Calculated properties

1. a-In-Ga-O (cation ratio In:Ga = 2:1), In atom (bonded to 6 O at 2.10 to 2.49 Å), quenched, defect-free, sample ID 7: HSE06 on r²SCAN geometries (remark: such values missed their lab check, which had only other elements; a learned potential made the glass) ¹¹⁵In quadrupolar coupling constant C_Q 209 MHz